Calculations on CuGaS2 [R-3m] (+3% biaxial strain parallel to (0001), zero out-of-plane strain) with DFT-r2SCAN yield a density of states within about 0.2 eV of the Fermi level of 0.304 states/eV per atom, a mean Fermi velocity of 3.727 10⁵ m/s, an energy relative to the unstrained cell of 20.25 meV/atom and a mean in-plane stress, positive in tension of 6.526 GPa.